Simulation summary

Calculations on SnGeO4 in Cmmm with GW (G₀W₀@PBE) yield a computed band gap of 2.21 eV.

Calculations on rhombohedral ReSTe in #160 (+2% (0001) biaxial strain) with LDA yield a computed band gap of 0.00 eV.

Calculations on rhombohedral cesium lead chloride in #160 with GW (G₀W₀@PBE) yield a computed band gap of 3.34 eV.

Calculations on rhombohedral Fe3RuC4 in #146 with AM05 yield a computed band gap of 0.21 eV.

Calculations on tetragonal HfZrGeTiO8 in #82 with PBE yield a computed band gap of 3.15 eV.

With PBE, we obtain for monoclinic Al8C3Sn3 in #12 a computed band gap of 0.00 eV.

Calculations on pyrite iron(II) disulfide with HSE06 yield a computed band gap of 1.86 eV.

Calculations on 10H-zinc sulphide (initial symmetry P63mc) with PBEsol yield a computed band gap of 2.10 eV. Experiment gives ZnS (sphalerite, F-43m) a band gap of 3.7 eV (0 K).

With LDA, we obtain for 1T-tantalum diselenide (-3% (0001) biaxial strain) a computed band gap of 0.00 eV. When unstrained TaSe2 (2H, P63/mmc) is measured, the band gap is 0 eV (a metal, no gap).

Calculations on cubic BaTiO3 in Pm-3m (-0.75% biaxial strain in the (110) plane) with GW (G₀W₀@LDA) yield a computed band gap of 3.12 eV. In the lab, unstrained BaTiO3 (Pm-3m) shows a band gap of 3.41 eV (thermal gap from high-temperature equilibrium conductivity (above 600 C), conductivity minimum vs PO2).

Calculations on cubic Al3Ag in #221 (using the CuAl3 cell parameters) with PBE yield a computed band gap of 0.00 eV.

Calculations on hexagonal Nb2TaTi3C6 in #187 with LDA yield a computed band gap of 0.00 eV.

With LDA, we obtain for trigonal Sc2CS in #156 (-0.75% (0001) biaxial strain) a computed band gap of 1.18 eV.

Calculations on InGaO3 in R-3 (-0.8% uniaxial strain along [1-100]) with HSE06 yield a computed band gap of 3.14 eV. In the lab, unstrained InGaO3 (β-Ga2O3 type, C2/m) shows a band gap of 3.3 eV (approximate).

With HSE06@PBE, we obtain for monoclinic lithium sulfate (-1% uniaxial deformation along [010]) a computed band gap of 7.94 eV.

With r2SCAN, we obtain for monoclinic In6Se7 in #11 (+0.8% uniaxial deformation along [010]) a computed band gap of 0.18 eV. Experimentally, unstrained In6Se7 (monoclinic, In6Te7 type, P21/m) has a band gap of 0.34 eV (indirect).

With HSE06@PBE, we obtain for KTaO3 in Pm-3m (+3% uniaxial strain along [110]) a computed band gap of 3.81 eV. As measured, unstrained KTaO3 (perovskite, Pm-3m) has a band gap of 3.6 eV.

Calculations on tetragonal titanium orthosilicate in #113 with GW (G₀W₀@PBE) yield a computed band gap of 3.37 eV.

With LDA, we obtain for WVSeTe3 in P3m1 a computed band gap of 0.00 eV.

Calculations on rutile germania (-0.8% (001) biaxial strain) with HSE06@PBE yield a computed band gap of 4.01 eV. In experiments on unstrained GeO2 (rutile, P42/mnm), the optical gap is 5.35 eV (direct-allowed transition).

With PBE, we obtain for tetragonal ordered SrHf0.5Zr0.5O3 in #87 a computed band gap of 3.96 eV.

With TPSS, we obtain for Co3Pd in Imm2 (no spin) a computed band gap of 0.00 eV.

Calculations on monoclinic Sn4Si4C5Ge3 in #6 (-1.5% (100) biaxial strain) with r2SCAN+rVV10 yield a computed band gap of 0.00 eV.

With HSE06, we obtain for orthorhombic copper indium diselenide in #31 (+2% (010) biaxial strain) a computed band gap of 0.00 eV. In the lab, unstrained CuInSe2 (chalcopyrite, I-42d) shows a band gap of 0.98 eV.